r²SCAN predicts that Mg₂Pd₄AuSb (#166) has a palladium 4d density of states at the Fermi energy per eV per palladium atom of 0.26, a gold 5d density of states at the Fermi energy per eV per gold atom of 0.081, an antimony 5s density of states at the Fermi energy per eV per antimony atom of 0.070 and an antimony 5p density of states at the Fermi energy per eV per antimony atom of 0.65.
r²SCAN gives Ti₂NbRh₅ (#55) a theoretical band gap of 0.00 eV.